First-principles data

orthorhombic intermetallic Mg6Au5Sn [#71]
functional: r²SCAN
remark: metallic, and in good metals electrons carry most of the heat
K/μ: 2.96
longitudinal speed of sound: 3.57 km s⁻¹
v_t: 1.72 km s⁻¹
average elastic wave velocity v_m: 1.94 km s⁻¹
θ_D: 219 K
minimum lattice thermal conductivity: 0.56 W/m-K

TiI2Cl [Cmcm]
functional: r2SCAN+U+rVV10
conduction-band density-of-states effective mass: 3.7 m0
conduction-band effective DOS at 300 K: 1.8e+20 cm^-3
energy separation to the next conduction band of the same spin: 0.00 eV
effective mass of a hole (m*_h): 4.0 m0
valence-band density-of-states effective mass: 8.6 m0
300 K effective density of valence-band states N_V: 6.3e+20 cm^-3